Simulation summary

MgIn3 (space group Cmmm) by PBEsol => volume 24.0 Å³ per atom